DFT results

| formula | symmetry | system | method | result |
|---|---|---|---|---|
| Pb2Sn2SeSTe2 | Pmm2 | - | DFT-LDA | average volume per atom 28.3 Å^3/atom |
| MgPbF6 | R-3 | (11-20)-oriented surface, film 10.6 angstroms in thickness | r²SCAN | CBM depth below vacuum 6.41 eV |
| SrIn2P2 | R-3m | - | PET-OMAD-S (machine-learned potential) | lowest Γ-point phonon frequency excluding acoustic modes (imaginary reported as negative) 65.44 cm-1 |
| La4CoBi2 | I4/mmm | - | SevenNet-l3i5 (machine-learned potential) | lowest Γ-point phonon frequency excluding acoustic modes (imaginary reported as negative) 28.03 cm-1 |
| CoPd5 | R32 | Fe substituting for Co, 1 in 4 | GGA-PBEsol | electronic DOS in a window of about ±0.4 eV centered on the Fermi energy 1.309 states/eV per atom; spin polarization near the Fermi level -43.24 %; net spin magnetization integrated over the cell 16.16 μ_B; largest atomic spin magnetic moment 3.339 μ_B |
| ordered WS0.5Se1.5 | Pmm2 | Sb replacing Se (site 1 of 3), 1/12 substitution | r²SCAN+D3(BJ) | substitution energy E_sub 2.38 eV |
| La2TiIr4Ge3 | C222 | Cu replacing Ir (site 1 of 3), 1/12 substitution | TM | electronic DOS in a window of about ±0.4 eV centered on the Fermi energy 0.703 states/eV per atom |
| Hf2FeSi2 | C2/m | Al replacing Si (next to 1 Fe, 7 Hf and 1 Si), 1/12 substitution | r²SCAN | lattice parameter along the a axis 9.741 Å; unit-cell edge length b 3.888 Å; lattice constant c 9.370 Å; average distance from the dopant site to its 9 nearest neighbors 2.726 Å; ΔV_atom/V_atom 0.866 % |